Simulation summary

| Crystal | Case | Theory | r(Ga–O_leaving) [Å] |
|---|---|---|---|
| aqueous GaF2(H2O)-OGa(OH)2(H2O) | before any attack on the bond shown by the dash | B3LYP-D4/C-PCM | 1.897 |